{"formula": "Ir₃Mg₃Si₈(100) surface", "sg": "F-43m", "case": "top layer 4 Si, then MgIr₂", "xc": "r²SCAN", "work function [eV]": 4.39}